Task: estimate the r²SCAN+SOC result for In5S5Br (Pmn21).
Answer: intrinsic σ/τ at 900 K 0.0019 ×10¹⁸ per Ω m s